Simulation summary

| crystal | symmetry | system | method | remark | result |
|---|---|---|---|---|---|
| zinc blende Si0.5Ge0.5 | - | v_Si, ordered-alloy cell, N↑ − N↓ equivalent to 3 μB with defect charge -1 and 2 μB with defect charge -2 | DD-r2SCAN | the spin is unsure | mass-weighted displacement ΔQ between the charge states (-1/-2) 3.18 amu^½ Å; largest displacement of an atom between the charge states (-1/-2) 0.15 Å |
| the aqueous cleavage of the Si-N bond of Si(OH)3-NHSiH3 (a cluster model of silicon nitride) by OH⁻ with N(CH3)4⁺ | - | 3 further explicit waters, etchant at 1 mol/L, its parts already together, associative path | PBE0-D3(BJ)/SMD//B3LYP-D4 | this method missed its lab check; in ωB97M-V/SMD it lies below a neighboring minimum, so is no barrier from that side | Gibbs energy of the third transition state relative to the separated reactants (Si-N breaks and H transfer, 25 °C) 29.4 kJ/mol |
| bare Mo(110) | - | MoCl5 adsorbed on a full inhibitor layer of butanal (bound by butanal → C4H7O* + ½ H2; 5.9 per nm²), less one molecule per cell,, 1.54 nm² cell, gas at 10 Pa | transition-state theory on rev-vdW-DF2//r2SCAN+rVV10 | not checked against measurements; each molecule is taken to wait as the bound ion; the adsorbed precursor is ionized, so this holds only at about one per cell; with estimated vibrations | log10 of the equilibrium fractional coverage by the intact molecule, ignoring reactions (400 °C) -3.4 |
| Cl substituting for Ti at the (131) twin boundary in C54 TiSi2 | - | 1.37 solute atoms per nm², with a the shortest axis and c the longest | LAK + Landauer transport | the same calculation in r2SCAN missed its lab check on pure metals' clean boundaries; may not be converged | specific resistance added to the clean boundary's 0.040 fΩ m²; specific resistance 1.95 fΩ m²; mean electron reflection probability 55.0 %; Landauer conductance per area 0.2825 ×10¹⁵ S/m² |
| amorphous mixed oxide of indium, gallium and zinc in the atomic proportions 1:1:2 | - | O atom (bonded to 1 In and 3 Zn; 3.29 Å from the defect) at an O vacancy holding one H (charge -1; as H on metal; the missing O was bonded to 1 In, 1 Ga and 2 Zn; nearest metals Zn at 2.1 Å, In at 2.3 Å, Zn at 2.3 Å, Ga at 2.5 Å and Ga at 3.4 Å) | DFT-r2SCAN | not checked against measurements; a learned potential made the glass; metals trap two of the electrons, and in HSE06 such forms are almost never as stable as charge +1; includes a lasting rearrangement of the glass; without the cell's charged background, about 0.2 eV higher per unit of positive charge; with the core hole its sign may differ | initial-state O 1s binding-energy shift (relative to its element's mean in the defect-free film) 0.28 eV; initial-state O 1s binding-energy shift (relative to the same atom without the defect) 0.13 eV |
| GaN(0001) after 7.6 HF per nm² adsorb on a surface having three Ga–OH and one Ga–H2O per four top-layer Ga atoms | - | A = 1.05 nm² per surface cell | rev-vdW-DF2//r2SCAN+rVV10 | a rebuilt layer, which a real surface needn't reach; the polar slab has an unscreened field; the starting surface has a lower form | shift of the vacuum level from the unmodified surface (against the potential deep in the slab) 0.82 eV |
| bare TiN(100) | - | ordered monolayer of the thiol C10H5F17S (R-SH → RS* + ½ H2, R = 1H,1H,2H,2H-perfluorodecyl), 3.2 molecules per nm², 2 per cell | optB88-vdW on rev-vdW-DF2 geometries | this kind of calculation missed its lab check; such changes were mostly too negative; noisy by about 0.05 eV | change in work function on coating 1.58 eV |
| ordered Hf0.5Zr0.5O2 | Pc, no. 7 | (O_i–W_Hf) defect complex, ordered alloy, lowest-energy configuration for each charge state | DFT-HSE06 | not checked against measurements | change in formation energy at a hydrostatic volume change of -1.5% (charge +2, Fermi level at the valence band top) 43 meV; change in formation energy at a hydrostatic volume change of +1.5% (charge +2, Fermi level at the valence band top) -71 meV; change in formation energy at -2% biaxial strain in the (001) plane (charge +2, Fermi level at the valence band top) -88 meV; change in formation energy at +2% biaxial strain in the (001) plane (charge +2, Fermi level at the valence band top) -32 meV; change in formation energy at -1% strain under uniaxial stress along [100] (charge +2, Fermi level at the valence band top) 61 meV; change in formation energy at +1% strain under uniaxial stress along [100] (charge +2, Fermi level at the valence band top) -67 meV |
| α-AlF3(01-12), five-coordinated site | - | reaction Al* + F* + SiH4(g) → AlH* + SiH3F(g) at a top Al atom (originally bonded to 5 F), A = 1.92 nm² per surface cell | HSE06-D3(BJ)//r2SCAN+rVV10 | not checked against measurements; a state may be metastable | reaction energy of the ligand's uptake 1.10 eV |
| vacuum-separated HfO2 (100) slab containing 6 cation planes and constructed from the non-centrosymmetric orthorhombic structure (space group Pca2_1) | - | polar axis c, 1×2 cell, bare, doped with 1 La for Hf and 1 interstitial H per 51 Å² cell, dopants in the outermost cation layer | one-shot HSE06 on r2SCAN+rVV10 orbitals and geometries | not checked against measurements; the doped film is only metastable; the k-mesh can miss a band edge | ionisation energy (face near the dopants) 7.33 eV; ionisation energy (far face) 8.45 eV; electron affinity (face near the dopants) 1.78 eV; electron affinity (far face) 2.90 eV; computed band gap (counting any surface states) 5.54 eV |
| amorphous HfO2 with 6.7 OH per nm² | - | reaction O-[C3H9Si]* + Hf(NMe2)4 → O-Hf(NMe2)3* + [C3H9Si]NMe2 (Hf(NMe2)4 = tetrakis(dimethylamido)hafnium) at a full inhibitor layer of chlorotrimethylsilane (bound by SiMe3Cl + H* → SiC3H9* + HCl; 2.5 per nm²), 1.19 nm² cell | ωB97M-V//r2SCAN+rVV10 | not checked against measurements; an unconfirmed saddle; one patch of a glass that a learned potential made; other bonds change too | transition-state energy (relative to the separated reactants) 0.62 eV; activation barrier (from the adsorbed state) 1.68 eV |
| polar orthorhombic (Pca21) HfO2 with Al on 12.5% of the cation sites and compensating vacancies on 3.12% of the O sites, with the dopants filling adjacent cation planes in turn, normal to the polar phase's b axis | - | stress-free, Hf28Al4O62 cell, uniform polarization reversal with oxygen crossing the cation planes, through Pbcm | DFT-r2SCAN | not checked against measurements; includes an atom's hop to another site | switching barrier 201.4 meV per formula unit; energy of the reversed state relative to the start, with the dopants left in place 0.8 meV per formula unit; spontaneous polarization (half the charge switched along c) 74.8 μC/cm² |
| wurtzite GaN with In on 33.3% of the cation sites | - | (0001) film at -1% biaxial strain, one quasi-random Ga32In16N48 cell | DFT (LDA) | the same calculation in r2SCAN+rVV10 missed its lab check | optical permittivity perpendicular to c 6.45; optical permittivity along c 6.74 |
| isolated neutral Cl–Ti atom pair | - | spin-polarized (unrestricted), lowest state found | scalar-relativistic PBE0 | unlike r2SCAN's | net number of unpaired spins (1.1 Å apart) 3; net number of unpaired spins (1.8 Å apart) 1 |
| amorphous TiO2 with 4.1 OH/nm² | - | reaction [C2H5O]* + MoO2Cl2 → Cl* + [C2H5O]MoO2Cl at a full inhibitor layer of ethanol (bound by EtOH + OH* → C2H5O* + H2O; 4.1 per nm²), slab cell with a surface area of 1.46 nm² | rev-vdW-DF2//r2SCAN+rVV10 | not checked against measurements; in the adsorbed product the ligand only bridges to the surface; one patch of a glass that a learned potential made | reaction energy (from the separated reactants to the adsorbed products) -0.78 eV |
| β-CSi | - | Zr_Si, neutral defects at 1e20 cm⁻³ | PBEsol (partly with r2SCAN force constants) + T-matrix and Boltzmann transport | the same calculation in r2SCAN missed its lab check; from a small supercell, whose images affect the defect strongly | mean phonon-defect scattering rate (2 THz) 1.0 ns⁻¹; mean phonon-defect scattering rate (3 THz) 11 ns⁻¹; mean phonon-defect scattering rate (4 THz) 220 ns⁻¹; mean phonon-defect scattering rate (6 THz) 130 ns⁻¹; mean phonon-defect scattering rate (8 THz) 98 ns⁻¹; mean phonon-defect scattering rate (12 THz) 65 ns⁻¹ |
| short-circuited metal-insulator-metal stack (metal: Cr(111), insulator: wurtzite Al0.75Sc0.25N(0001)) | - | thickness 8 cation layers, zigzag-chain ordering of the minority cation, bcc-Cr strained to the film's in-plane lattice, single domain, abrupt interfaces | r2SCAN+rVV10 | not checked against measurements; the electrode is strained by up to 7.1%; an electrode reconstructed; sensitive to spin | electric displacement field in the film's middle 116.5 μC/cm² |
| N adatom layer on the (111) face of platinum | - | lateral cell area: 1.29 nm² | rev-vdW-DF2 | - | work function (5.4 per nm²) 6.13 eV; mean Bader charge per adsorbate (5.4 per nm²) -0.59 e; work function (7.0 per nm²) 6.27 eV; mean Bader charge per adsorbate (7.0 per nm²) -0.57 e; work function (9.3 per nm²) 6.49 eV; mean Bader charge per adsorbate (9.3 per nm²) -0.56 e |
| bare W(110) | - | ordered monolayer of the thiol C8H18S (R-SH → RS* + ½ H2, R = octyl), 4.04 molecules per nm², 2 per cell | rev-vdW-DF2 | not checked against measurements | reaction energy per molecule (from the uncoated surface and the gas, negative if favourable) -2.99 eV; reaction energy per area (from the uncoated surface and the gas, negative if favourable) -12.1 eV/nm²; work function of the uncoated surface 5.07 eV |
| methylated amorphous SiO2 (a model of SiOCH), with 2.8 Si-CH3 and 1.4 OH per nm² | - | reaction Mo(MeCp)(CO)2(NO) → Mo(MeCp)(CO)(NO)* + CO (Mo(MeCp)(CO)2(NO) = dicarbonyl(methylcyclopentadienyl)(nitrosyl)molybdenum), 1.45 nm² cell | HSE06-D3(BJ)//r2SCAN+rVV10 | r2SCAN+rVV10 missed its lab check on barriers; from a constrained structure, not a true saddle; one patch of a glass that a learned potential made; the slab may have a lower form | activation barrier (from the adsorbed state) 1.83 eV; transition-state energy (relative to the separated reactants) 0.91 eV |
| isolated neutral Sr–I atom pair | - | lowest electronic state found, relative to the separated-atom limit | scalar-relativistic CCSD(T) | not checked against measurements | interaction energy (1.5 Å apart) 46.26 eV; interaction energy (1.6 Å apart) 33.00 eV; interaction energy (1.8 Å apart) 16.24 eV; interaction energy (2 Å apart) 6.883 eV; interaction energy (2.2 Å apart) 1.759 eV; interaction energy (2.4 Å apart) -0.958 eV |
| β-Si3N4 | P63/m | Ge on Si's site next to a vacancy of Si, charge -1, spin 1/2, about C1 symmetry, nucleus: N with 2 Si at 1.63 Å, 3.17 Å from the atom with the most spin | r2SCAN on HSE06 geometries | - | quadrupole coupling eQVzz/h of ¹⁴N 0.76 MHz; net spin on the atom (in its Voronoi cell) 0.049 electrons |
| C on Se's site in free-standing monolayer 1T-HfSe2 | - | - | rev-vdW-DF2 | depends on the cell's size; a carrier spreads over the cell; such values missed their lab check | transition level above valence band (0/-2) 0.34 eV; transition level below conduction band (0/-2) 0.23 eV; transition level relative to the vacuum level (0/-2) -5.35 eV |
| P63mc phase of ZnO incorporating 2.6×10²¹ F atoms per cm³ in place of 6.25% of its O atoms | - | regularly spaced neutral dopants, constrained to the pristine r2SCAN cell, no SO coupling | DFT-r2SCAN | not checked against measurements | number of free electrons per dopant 1 |